Within DFT (r2SCAN), cubic Ni5ZnSe8 (F-43m) is found to have a g(EF) of 0.46 per eV per atom. Within DFT (r2SCAN), trigonal Zn2Au2CaBa (P-3m1) is found to have a 11 component of the elastic stiffness tensor in Voigt notation of 84.4 GPa, a 12 component of the elastic stiffness tensor in Voigt notation of 57.8 GPa, a 13 component of the elastic stiffness tensor in Voigt notation of 39.7 GPa, a 33 component of the elastic stiffness tensor in Voigt notation of 47.7 GPa, a 44 component of the elastic stiffness tensor in Voigt notation of 11.6 GPa and a 14 component of the elastic stiffness tensor in Voigt notation of 1.2 GPa. AuPuBr4 (C2/c) was studied in r2SCAN+rVV10 shifted to the HSE06 gap, where its refractive index n (λ → ∞) equals 1.92, its clamped-ion dielectric permittivity ε(∞) equals 3.67, its n at 589 nm equals 1.96, its long-wavelength birefringence equals 0.192, its birefringence (λ = 589 nm) equals 0.213 and its V-number equals 26. Within r2SCAN+rVV10, monoclinic Pu2LaRb3S6 (C2/m) is found to have a spontaneous magnetization of 0.33 T. monoclinic U2LaNa3Se6 (C2/m) was studied in r2SCAN+rVV10, where its electron effective mass along b equals 0.26 m_0, its electron mass parallel to the a-axis equals 0.26 m_0 and its me* (⊥ ab) equals 0.63 m_0. Within DFT (r2SCAN), Ag6Au5Sn (Immm) is found to have a maximum ρλ over the transport axes of 15.0 ×10⁻¹⁶ Ω m². CaScMg2 (P4/mmm) was studied in DFT (r2SCAN), where its small-sphere absorption in water over the 400–700 nm range equals 27 μm²/μm³ and its small-sphere absorption in water over the 700–1350 nm range equals 8.6 μm²/μm³. Ca2LaYTe4 (P2/m) was studied in r2SCAN+rVV10, where its unscreened Drude plasma energy equals 3.75 eV, its minimum Drude plasma frequency over polarization directions equals 3.13 eV, its lowest-energy plasmon equals 1.61 eV, its width of the transparency window above the plasmon equals 0.00 eV, its solar absorptivity of the opaque material equals 65 % and its luminous transmittance of a 10 nm thick film equals 81 %. rhombohedral PbTl3K3Br8 (R-3m) was studied in r2SCAN+rVV10, where its volume equals 38 Å3/atom. Within DFT (r2SCAN), orthorhombic Co3YLa (Cmcm) is found to have a magnetization M of 0.0 μB per atom. tetragonal Sn2PtBaSi (I4mm) was studied in DFT (r2SCAN), where its ωp equals 4.04 eV, its root-mean-square Fermi velocity equals 7.18 ×10⁵ m/s, its figure of merit ρ0λ equals 22.6 ×10⁻¹⁶ Ω m², its lowest Drude plasma frequency equals 3.94 eV, its ωp,max equals 4.09 eV and its figure of merit ρλ along the optimal transport axis equals 22.3 ×10⁻¹⁶ Ω m². tetragonal PdMnTi2 (P4/mmm) was studied in DFT (r2SCAN), where its formation energy equals -0.4 eV/atom. triclinic C4H14N2O10S2V (P-1) was studied in hybrid DFT (HSE06), where its theoretical electronic band gap equals 4.3 eV. InCmBr6 (C2) was studied in r2SCAN+rVV10, where its in-plane effective electron mass m*e,∥ equals 0.86 m_0, its m*_DOS (electrons) equals 0.60 m_0, its effective density of states for electrons at T = 300 K equals 1.2e+19 per cm³, its CB1–CB2 separation within the CBM spin channel equals 0.44 eV, its energy separation to the opposite-spin conduction band minimum equals 0.04 eV and its effective mass of holes equals 1.9 m_0. Within DFT (r2SCAN), cubic InZrCo2 (Fm-3m) is found to have a shear modulus G of 87.3 GPa, a modulus of elasticity of 216 GPa, a Poisson ratio of 0.24, a density of 8.61 g/cc, a bulk modulus −V(∂P/∂V) of 136 GPa and a universal anisotropy index A^U of 0.14. orthorhombic Sn5In6Sr (Immm) was studied in DFT (r2SCAN), where its In 5s electron count per atom (filled states) equals 1.4, its band center ε_5s − EF of occupied In states equals -4.57 eV, its In 5p electron count per atom (filled states) equals 1.8, its band center ε_5p − EF of occupied In states equals -3.43 eV, its Sn 5s electron count per atom (filled states) equals 1.6 and its band center ε_5s − EF of occupied Sn states equals -6.60 eV. La3MgO (Imm2) was studied in r2SCAN+rVV10, where its La 5d PDOS at EF (states/eV/La atom) equals 1.16, its La 4f PDOS at EF (states/eV/La atom) equals 0.14 and its O 2p PDOS at EF (states/eV/O atom) equals 0.068. Within r2SCAN+U, murdochite-type MnMg6O8 is found to have a magnitude of the Mn quadrupole coupling constant of 0.062 MHz and a highest Mn NQR frequency of 0.019 MHz. NaIn(SeO3)2 (Pnma) was studied in DFT (r2SCAN), where its m*_DOS (electrons) equals 1.0 m_0, its effective density of states for electrons at T = 300 K equals 2.5e+19 per cm³, its ΔE to next CB equals 0.04 eV, its effective mass of holes equals 3.6 m_0, its hole density-of-states effective mass equals 8.5 m_0 and its VB effective density of states at 300 K equals 6.3e+20 per cm³. tetragonal CdS (P42/mnm) was studied in r2SCAN+rVV10, where its main component Vzz of the EFG tensor at Cd equals 5.15 ×10²¹ V/m², its cadmium electric field gradient (EFG) asymmetry parameter equals 0.27, its main component Vzz of the EFG tensor at S equals -2.18 ×10²¹ V/m², its sulfur electric field gradient (EFG) asymmetry parameter equals 0.45, its magnitude of the S quadrupole coupling constant equals 3.65 MHz and its highest S NQR frequency equals 1.89 MHz. triclinic C18H9Cl2N3O3 (P-1) was studied in r2SCAN+rVV10, where its energy above the hull (EAH) equals 383 meV atom⁻¹, its E_coh per atom equals 5.35 eV/atom and its density equals 1.65 g/cc. Within r2SCAN shifted to the HSE06 gap, triclinic Mg2B2O5 (P1) is found to have a refractive index n (λ → ∞) of 1.61, a clamped-ion dielectric permittivity ε(∞) of 2.58, a n at 589 nm of 1.62, a long-wavelength birefringence of 0.077, a birefringence (λ = 589 nm) of 0.079 and a V-number of 76. As measured, Mg2B2O5 (suanite, P21/c) has a refractive index of 1.639 (at 589 nm, biaxial crystal). Within DFT (r2SCAN), Sr6Ga5 (Immm) is found to have a theoretical electronic band gap of 0.0 eV. Within r2SCAN shifted to the HSE06 gap, AgRhO2 (P63/mmc) is found to have an ordinary refractive index at 589 nm of 3.09 and a c-axis refractive index at 589 nm of 3.30. La2Pd5Cu2 (P4/mmm) was studied in DFT (r2SCAN), where its g(EF) equals 0.32 per eV per atom. Within r2SCAN+rVV10, monoclinic SnYKSe4 (P21) is found to have a theoretical minimum direct band gap of 2.15 eV and a theoretical Eg (with SOC) of 2.00 eV. hexagonal GaFe6Ge (P-6m2) was studied in DFT (r2SCAN), where its interband ε2 at 0.5 eV equals 78, its interband ε2 at 0.75 eV equals 45, its interband ε2 at 1 eV equals 33, its interband ε2 at 1.25 eV equals 22, its interband ε2 at 1.5 eV equals 23 and its interband ε2 at 2 eV equals 22. tetragonal Cu2Y2La (P4/mbm) was studied in DFT (r2SCAN), where its maximum ρλ over the transport axes equals 13.5 ×10⁻¹⁶ Ω m². Within r2SCAN+rVV10, BaPb3Te4 (Cmmm) is found to have an energy above the hull (EAH) of 29 meV atom⁻¹, an E_coh per atom of 3.56 eV/atom, a density of 7.23 g/cc and a formation enthalpy with spin-orbit coupling of -0.793 eV/atom. Within DFT (r2SCAN), orthorhombic In3Ir2Ba (Cmcm) is found to have an interband ε2 at 3 eV of 7.2 and an interband ε2 at 5 eV of 7.8. triclinic C11H16Cl2N2OPdS (P-1) was studied in r2SCAN+rVV10, where its Bader partial charge averaged over Cl sites equals -0.57 e. tetragonal SnNi9Cr2 (P4/mmm) was studied in DFT (r2SCAN), where its d ln M/d ln V equals 2.19 and its bulk modulus −V(∂P/∂V) equals 189 GPa.